DFT results

At the r2SCAN level, an N vacancy with added O near the interface of SiO2 on GaN(1-100) (0.5 Å into the GaN from interface 1) (remark: one site in one model; one charge is only metastable; the same calculation in HSE06 missed its lab check) shows a thermodynamic charge transition level ε(+1/0) referenced to the GaN valence band maximum of 2.54 eV.